Simulation summary

We ran DFT-PBE on lead zirconium oxide (PbZrO3) [Amm2, #38] (-2.4% uniaxial deformation along [100], cell otherwise fixed) and found that its direction-averaged hole mass mh (harmonic mean) is 0.564 m₀, its strain energy is 6.723 meV/atom and its uniaxial tensile stress (negative in compression) is -5.918 GPa. When GaAl5N4As2 [P3m1] (+3% biaxial strain in the (0001) plane) is calculated with DFT-PBEsol, the N(E) within ~0.4 eV of EF is 0.093 states/eV per atom.